Simulation summary

With PBEsol, we obtain for orthorhombic Mg2Zr3N5 (100) (space group Immm) a WF of 2.64 eV.
With r2SCAN, we obtain for orthorhombic Ta2NbCo3Si3 (021) (space group Pnma) (ISPIN = 1) a WF of 4.61 eV.
With r2SCAN, we obtain for tetragonal cobalt distannide (100) (space group I4/mcm) a WF of 4.37 eV.
Calculations on orthorhombic VReSi4 (131) (space group Cmmm) with r2SCAN yield a WF of 4.54 eV.
With r2SCAN, we obtain for the (201) surface of NiGaSn (space group P4/nmm) (no spin) a WF of 4.49 eV.
With r2SCAN, we obtain for hexagonal SrCu (0001) (space group P63/mmc) a WF of 2.73 eV.
Calculations on trigonal PrPa2O6 (01-13) (space group P-3m1) with r2SCAN yield a WF of 2.79 eV.
With r2SCAN, we obtain for tetragonal Fe3Ga2 (001) (space group P4/mmm) a WF of 4.53 eV.
Calculations on cubic AcSn3 (221) (space group Pm-3m) with r2SCAN yield a WF of 3.44 eV.
Calculations on orthorhombic VRu3Ir2 (110) (space group Cmcm) with r2SCAN yield a WF of 4.85 eV.
Calculations on orthorhombic Rh5Zn2In5 (100) (space group Pmn21) with r2SCAN+rVV10 yield a WF of 4.52 eV.
Calculations on rhombohedral TiTa3Re4 (11-20) (space group R-3m) with r2SCAN yield a WF of 4.77 eV.